Simulation summary

Formula  Symmetry  Functional  Remark  Magnetic moment [μB per atom]
α-gallium oxide hydroxide  -  DFT-r2SCAN  -  0.00
FeNi$_2$Zn  P4/mmm  DFT-r2SCAN  the magnetic order is undecided  0.97
Sc$_3$O$_4$  Cmcm  DFT-PBEsol  -  0.00
La$_2$SnO  P4/nmm  r2SCAN+rVV10  -  0.00
WSiP3  P-3m1  r2SCAN+D4  -  0.00
Ti$_3$BeB$_5$  Cmcm  DFT-r2SCAN  -  0.00
Zr$_2$InC  R$\bar{3}$m  DFT-r2SCAN  -  0.00
BiCu$_2$O$_4$  C2/c  r2SCAN+U  -  0.00